DFT (PBEsol) run on α-GaF₃(101̄0) slab, 4.3 Å film finished: CBM depth below vacuum = 5.67 eV
HSEsol run on ordered InTe₀.₅Se₀.₅, freestanding sheet (remark: doubtful) finished: CBM depth below vacuum = 4.17 eV
RPBE run on Ta₂O₅(010) slab [Cmmm], 13.1 Å film finished: CBM depth below vacuum = 4.40 eV; vs observed: Ta2O5 (phase not stated): electron affinity 3.3 eV
HSE06@PBE run on K₂Be₂AsP(112̄0) slab [P6̄m2], 7.6 Å film finished: CBM depth below vacuum = 1.83 eV
DFT (PBE) run on HgCd₂S₂Se(112̄0) slab [P3m1], 4.3 Å film finished: CBM depth below vacuum = 4.05 eV
HSE06@PBE run on wurtzite ZnS [P63mc], (11-20) surface, 7.6 Å film finished: CBM depth below vacuum = 3.09 eV; vs observed: ZnS (phase not stated): electron affinity 3.82 eV (300 K)
DFT (PBE) run on Ag₂O, (111)-cut slab, about 11 Å thick, with S for the outermost O finished: CBM depth below vacuum = 4.49 eV
DFT (r2SCAN) run on Na₂PbO₂(010) slab [P2₁2₁2₁], 13.5 Å film finished: CBM depth below vacuum = 1.62 eV
r2SCAN+D4 run on Sb2S3 [R-3m], sheet, 3 layers finished: CBM depth below vacuum = 5.07 eV
RPBE run on TiSiC₂(112̄0) slab [P3m1], 6.5 Å film finished: CBM depth below vacuum = 3.24 eV
DFT (PBEsol) run on InScO₃(100) slab [C2/m], 17.2 Å film finished: CBM depth below vacuum = 4.12 eV
DFT (PBEsol) run on Ruddlesden-Popper Ba₂PbO₄(001) slab, 6.6 Å film finished: CBM depth below vacuum = 2.22 eV
DFT-LDA run on θ-Al2O3 [C2/m], (001) surface, 10.9 Å film finished: CBM depth below vacuum = 4.18 eV; vs observed: Al2O3 (phase not stated): electron affinity 1.92 eV
PBE+D3 run on rhombohedral LaAlO₃(112̄0) slab [R3̄c], 5.4 Å film finished: CBM depth below vacuum = 2.04 eV
DFT (PBE) run on tetragonal scheelite BiVO₄(001) slab [I4₁/a], 5.8 Å film finished: CBM depth below vacuum = 4.41 eV
DFT-LDA run on ZrTiSeS₅ [Pm], freestanding sheet, 2 layers (remark: doubtful) finished: CBM depth below vacuum = 5.72 eV